Simulation summary

With optB88-vdW//rev-vdW-DF2, we obtain for the reaction MoO(PhEt)* → MoO* + PhEt* on Mo(110) (PhEt: ethylbenzene) (remark: this method puts whole depositions too far uphill) a reaction energy relative to isolated adsorbed species, without coadsorbate interactions of 0.25 eV. Calculations on Ti at the coincidence-site interface formed by joining Cu(111) to Ru(0001) (areal solute density 1/0.72 nm⁻², commensurate 13:12 surface cells, θ = 16.1°, ε(Ru) = -2.7%, -2.7%) with GGA-PBEsol (remark: the same calculation in r2SCAN missed its lab check; an idealized interface, with no sites tried inside the Ru; the conductor would break within itself first) yield a Rice-Wang change in work of separation per solute atom, solute on the Cu fracture surface (negative if embrittling) of 0.77 eV. With scalar-relativistic MP2, we obtain for the Ga–Hf pair (neutral atoms, isolated) (energies in the center-of-mass system, collision at zero impact parameter, lowest state found) (remark: not checked against measurements; lacks spin-orbit coupling, which matters here) a distance of closest approach r_0 at E = 1 eV of 2.020 Å, a distance of closest approach r_0 at E = 3 eV of 1.878 Å, a distance of closest approach r_0 at E = 10 eV of 1.632 Å, a distance of closest approach r_0 at E = 30 eV of 1.382 Å and a distance of closest approach r_0 at E = 100 eV of 1.110 Å. With HSE06 on r2SCAN geometries, we obtain for an O atom (bonded to 2 In and 1 Ga at 1.86 to 2.20 Å) in amorphous indium gallium zinc oxide with an atomic ratio of In:Ga:Zn = 4:1:1 (defect-free, melt-quenched sample 4) (remark: such values missed their lab check; a learned potential made the glass; the sign means little, as η is near 1) a ¹⁷O C_Q of -5.64 MHz. Calculations on a Zn atom (bonded to 5 O; 3.22 Å from the defect) at interstitial H (charge -1; as a hydroxyl; nearest metals Ga at 2.3 Å, Ga at 2.4 Å, Ga at 2.7 Å, Zn at 2.7 Å and Zn at 2.7 Å) in amorphous InGaZnO4 (a-InGaZnO4) with r²SCAN (remark: such values missed their lab check; a learned potential made the glass; the structure isn't a minimum in HSE06; it may ionize in a larger cell; metals trap two of the electrons, and in HSE06 such forms are almost never as stable as charge +1; includes a lasting rearrangement of the glass) yield a C_Q (e²qQ/h) of ⁶⁷Zn of 14.2 MHz and a η_Q of 0.32. With ωB97M-V//ωB97X-D3(BJ), we obtain for the gas-phase dissociation InMePh⁺ → InMe + Ph⁺ (remark: not checked against measurements) a reaction energy for dissociation at 0 K of 3.86 eV. Calculations on the aqueous conversion of [Ti(C6H5O2)(OH)(H2O)4]²⁺ (octahedral, singlet, ligand bound by 1 phenolic O, protonated at phenolic O) to [TiO(C6H6O2)(H2O)4]²⁺ (octahedral, singlet, ligand bound by 1 phenolic OH, protonated at coordinated phenolic O and phenolic O) (balanced by liquid water; ligand, in any protonation state: catecholate) with PBE0-D3(BJ)/SMD//B3LYP-D4 with no outer waters (remark: not checked against measurements) yield a standard-state Gibbs free energy change (25 °C) of 21.1 kJ mol⁻¹. Calculations on the reaction PH2C(CH3)3(g) → PHC(CH3)3* + H* (dissociative adsorption; PHC(CH3)3 goes to the In atom and H to the P atom) at two bonded surface atoms (bare In and bare P) on clean InP(110) surface (lateral cell size 1.47 nm²) with r2SCAN+rVV10 yield a TS bond length of the new P-In bond of 2.56 Å, a TS bond length of the new H-P bond of 1.66 Å, a TS bond length of the scissile P-H bond of 1.82 Å and a lower bound on the imaginary frequency of the transition state of 752 1/cm.